* pre-perovskite PbTiO3 (I4/m): PBEsol calculated minimum direct band gap 2.118 eV